Simulation summary

Within r²SCAN, Cs<sub>2</sub>ScTa<sub>2</sub>O<sub>8</sub> (space group P4/mmm, no. 123) is found to have a mean density of states in a window of roughly ±0.4 eV centred on E<sub>F</sub> of 0.382 states/eV per atom.
Within PBE+D3(BJ), Hf<sub>2</sub>ZrNbS<sub>8</sub> (space group P-3m1, no. 164) is found to have a mean density of states in a window of roughly ±0.4 eV centred on E<sub>F</sub> of 0.215 states/eV per atom.
Within GGA-PBEsol, Ti2TaNbAl12 (space group Pmmm) (+2% uniaxial strain along [100], other dimensions held) is found to have a mean density of states in a window of roughly ±0.4 eV centred on E<sub>F</sub> of 0.321 states/eV per atom, a strain energy per atom of 4.292 meV per atom and a uniaxial stress (tension positive) of 4.434 GPa.
NbVN2 (space group Pmmn) was studied in vdW-DF-cx, where its mean density of states in a window of roughly ±0.4 eV centred on E<sub>F</sub> equals 0.290 states/eV per atom.